Crystal; Symmetry; System; Theory; Remark; Surface formation energy [J/m^2]; measured
WRuO4; Cmmm; (010) surface, 6.8 Å film; DFT-PBEsol; -; 1.24; -
BaYbPBr; No. 160; (11-20) face, 4.4 Å thin film; DFT-PBE; -; 0.48; -
CaN2; No. 139; (100) face, 3.5 Å thin film; DFT-PBEsol; -; 0.62; -
alpha-cristobalite-like CO2; No. 92; (100) face, 8.1 Å thin film; DFT-PBEsol; -; 0.14; -
α-PbO2-type GeO2; -; (100) face, 4.4 Å thin film; rigid-ion Morse (force field); -; 2.71; -
tetragonal ZrAl3; -; (100) face, 10.0 Å thin film; PET-OMAD-S (machine-learned potential); -; 1.72; -
NaAgO; No. 216; (110) face, 7.9 Å thin film; RPBE; -; 0.24; -
CdP2; Pna21; (010) surface, 11.0 Å film; PET-MAD-S 1.6 (machine-learned potential); -; 0.79; -
SnPbS2; No. 123; (110) face, 14.6 Å thin film; DFT-PBE; doubtful: it includes the strain energy of another functional's geometry; 0.20; -
delta-HfN; -; (110) face, 11.3 Å thin film; DFT-r2SCAN; doubtful: it includes the strain energy of another functional's geometry; 2.87; -
rutile-type CaBr2; P42/mnm; (001) surface, 11.0 Å film; DFT-PBE; -; 0.31; -
GaP; -; (110) face, 11.5 Å thin film; MACE-MPA-0+D3(BJ) (machine-learned potential); -; 1.01; surface energy = 1.9 J/m² (zinc-blende, (110) face)
Na2Be2O3; P21/c; (001) surface, 4.9 Å film; DFT-PBEsol; -; 0.84; -
anatase-type ZrO2; -; (001) face, 13.5 Å thin film; SevenNet-0+D3(BJ) (machine-learned potential); -; 1.32; ZrO2 (amorphous): mean surface energy = 0.5 J/m² (surface in air, drop solution calorimetry)
GaAl2P3; No. 119; (100) face, 3.9 Å thin film; PET-OMAD-S (machine-learned potential); -; 0.81; -
PtAl; No. 123; (110) face, 11.4 Å thin film; DFT-PBE; -; 0.84; -
InAlO3; No. 9; (010) face, 12.3 Å thin film; DFT-PBE; -; 1.15; -
ordered In0.5Ga0.5P0.5Sb0.5; No. 156; (11-20) face, 4.2 Å thin film; DFT-PBE; doubtful: it includes the strain energy of another functional's geometry; 0.21; -
Cd3SSeTe; No. 8; (010) face, 8.7 Å thin film; AM05; -; 0.27; -
Ta3Ge2Si4; C222; (001) surface, 13.2 Å film; PET-OMat-S (machine-learned potential); -; 2.07; -
AlN; -; (11-20) face, 9.3 Å thin film; DFT-r2SCAN; doubtful: it includes the strain energy of another functional's geometry; 2.51; -
ordered Mg0.5Zn0.5Se; No. 160; (11-20) face, 8.2 Å thin film; DFT-PBEsol; -; 0.43; -
ordered CoGe0.5Si0.5; No. 4; (001) face, 4.6 Å thin film; DFT-PBEsol; doubtful: it includes the strain energy of another functional's geometry; 2.15; -
TiSiO4; No. 31; (100) face, 8.5 Å thin film; SevenNet-l3i5 (machine-learned potential); -; 1.30; -